{"compound": "cubic NiCo4Nb", "space_group": "F-43m", "system": "neutral niobium-site vacancy (VNb), 24-atom cell", "method": "PBEsol", "average DOS within approximately ±0.4 eV of the Fermi level [states/eV per atom]": 1.415, "near-EF spin polarization [%]": -58.91, "net magnetic moment of the simulation cell (spin only) [μ_B]": 22.26, "maximum site-projected spin moment [μ_B]": 1.435}
{"compound": "tetragonal Fe2Sr2OSe2F2", "space_group": "I4/mmm", "method": "r2SCAN+rVV10", "remark": "doubtful: the run may have ended in a false, metastable or unconverged electronic or spin state", "average DOS within approximately ±0.4 eV of the Fermi level [states/eV per atom]": 0.222, "near-EF spin polarization [%]": -93.02}
{"compound": "monoclinic MoW3Ge2Si6", "space_group": "Pm", "method": "r2SCAN", "average DOS within approximately ±0.4 eV of the Fermi level [states/eV per atom]": 0.118}
{"compound": "monoclinic Pd3SrSi", "space_group": "C2/m", "method": "r2SCAN+SOC", "average DOS within approximately ±0.4 eV of the Fermi level [states/eV per atom]": 0.382}
{"compound": "tetragonal Al2Cu2PtRhTi2", "space_group": "P-4m2", "system": "neutral copper-site vacancy (VCu) (site 1 of 2), 32-atom cell", "method": "PBEsol", "average DOS within approximately ±0.4 eV of the Fermi level [states/eV per atom]": 0.599}
{"compound": "hexagonal Bi2FeTi3Sc3", "space_group": "P-62m", "method": "WC", "average DOS within approximately ±0.4 eV of the Fermi level [states/eV per atom]": 1.141, "near-EF spin polarization [%]": 1.75, "maximum site-projected spin moment [μ_B]": 0.394}
{"compound": "Ti2Mo2C3", "space_group": "R-3m", "system": "neutral C vacancy (next to 3 Mo and 3 Ti), 28-atom cell", "method": "HSEsol", "average DOS within approximately ±0.4 eV of the Fermi level [states/eV per atom]": 0.299}
{"compound": "tetragonal SnZn2Ag2", "space_group": "P4/mbm", "system": "gold substitutional on zinc (AuZn), 1 in 12", "method": "BEEF-vdW", "average DOS within approximately ±0.4 eV of the Fermi level [states/eV per atom]": 0.288}
{"compound": "tetragonal V5Ba2O9", "space_group": "P4/mmm", "system": "phosphorus substitutional on oxygen (P_O) (site 4 of 4), 1 in 18", "method": "PBEsol", "average DOS within approximately ±0.4 eV of the Fermi level [states/eV per atom]": 0.415}
{"compound": "hexagonal ZnV4GeC2", "space_group": "P-6m2", "system": "sulfur substitutional on carbon (S_C), 1 in 8", "method": "r2SCAN", "average DOS within approximately ±0.4 eV of the Fermi level [states/eV per atom]": 0.628}
{"compound": "Ga4NP2Sb", "space_group": "P3m1", "system": "neutral Ga vacancy (next to 3 P), 32-atom cell", "method": "r2SCAN", "average DOS within approximately ±0.4 eV of the Fermi level [states/eV per atom]": 0.131}
{"compound": "trigonal Sn2TaSSe5", "space_group": "P3m1", "system": "neutral sulfur antisite on the selenium site (SSe) (site 5 of 5), 36-atom cell", "method": "TASK", "average DOS within approximately ±0.4 eV of the Fermi level [states/eV per atom]": 0.228}
{"compound": "trigonal Bi2Zr6Mg", "space_group": "P31m", "method": "r2SCAN+SOC", "average DOS within approximately ±0.4 eV of the Fermi level [states/eV per atom]": 0.730}
{"compound": "monoclinic Al2In4N5As", "space_group": "Cm", "system": "neutral arsenic antisite on the indium site (AsIn) (site 3 of 4), 36-atom cell", "method": "PBEsol", "average DOS within approximately ±0.4 eV of the Fermi level [states/eV per atom]": 0.109}
{"compound": "tetragonal Al8Fe4Eu", "space_group": "I4/mmm", "system": "neutral aluminum-site vacancy (VAl) (10-fold site), 26-atom cell", "method": "r2SCAN", "average DOS within approximately ±0.4 eV of the Fermi level [states/eV per atom]": 0.841, "near-EF spin polarization [%]": 21.99, "net magnetic moment of the simulation cell (spin only) [μ_B]": 30.67, "maximum site-projected spin moment [μ_B]": 6.667}
{"compound": "tetragonal Al6TiSc", "space_group": "P4/mmm", "method": "r2SCAN", "average DOS within approximately ±0.4 eV of the Fermi level [states/eV per atom]": 0.409}